- BiNbO4 [Pnna]: HSE06 magnetic moment 0.0 μB/atom
- Fe3Rh [Fm-3m]: r2SCAN magnetic moment 2.4 μB/atom [expt.: Fe0.75Rh0.25 (alloy): saturation moment per atom 2.39 μB (0 K)]
- NaCdP [P4/nmm]: r²SCAN+rVV10 magnetic moment 0.0 μB/atom
- HgSO3F [P-1]: r²SCAN+D4 magnetic moment 0.0 μB/atom
- PdPo [P63/mmc]: r2SCAN magnetic moment 0.0 μB/atom
- Na2CdSiO4 [Pmn21]: r2SCAN magnetic moment 0.0 μB/atom
- CsHgO [I4/mmm]: r²SCAN+rVV10 magnetic moment 0.0 μB/atom
- Tl2BiInS4 [Imma]: r2SCAN magnetic moment 0.0 μB/atom
- ReRh2 [Cmcm]: r2SCAN magnetic moment 0.0 μB/atom
- Be3SiAs2Se2 [P-4m2]: r2SCAN magnetic moment 0.0 μB/atom
- ordered Mg0.5Zn0.5SiO3 [C2/c]: r2SCAN magnetic moment 0.0 μB/atom
- Li3Pd4Cu3 [P-6m2]: r2SCAN magnetic moment 0.0 μB/atom
- NaPb [R-3m]: r²SCAN+rVV10 magnetic moment 0.0 μB/atom
- In2Te2Se [R3m]: r²SCAN+rVV10 magnetic moment 0.0 μB/atom
- SrWO4 (strontium tungsten oxide) [P6222]: r2SCAN magnetic moment 0.0 μB/atom
- SrBiO2Cl [Cmcm]: r2SCAN magnetic moment 0.0 μB/atom